Calculations on the reaction O-H* + MoCl5 → O-MoCl4* + HCl on amorphous SiO₂ with 4.1 OH/nm² (supercell area 1.45 nm², p_gas = 10 Pa) with transition-state theory on r2SCAN+rVV10 (remark: this method missed its lab check on sticking probabilities; a lower path may exist; one patch of a glass that a learned potential made; the slab has a lower form) yield a log10 of the site-normalized net reaction rate in s⁻¹ at 150 °C, with competing channels neglected of 3.9, a log10 of the site-normalized net reaction rate in s⁻¹ at 250 °C, with competing channels neglected of 3.1, a log10 of the site-normalized net reaction rate in s⁻¹ at 350 °C, with competing channels neglected of 2.6 and a log10 of the site-normalized net reaction rate in s⁻¹ at 450 °C, with competing channels neglected of 2.1. Calculations on a Zn atom (neighbours O at 1.89, 1.98, 2.05 and 2.13 Å; nearest metal In at 2.83 Å; 2.56 Å from the defect) at interstitial H (charge 0; as H on metal; nearest metals Zn at 1.8 Å, Ga at 2.2 Å, Zn at 2.4 Å, Zn at 2.6 Å and Ga at 2.7 Å) in amorphous InGaZnO4 (cooled at 3 K/ps) with HSE06 on r2SCAN geometries (remark: a learned potential made the glass; this form is never the stable one in HSE06) yield an integrated s spin density within the atom's PAW sphere of -0.003 electrons, a p-orbital spin population in the atom's PAW sphere of -0.003 electrons and a d-orbital spin population in the atom's PAW sphere of 0.002 electrons.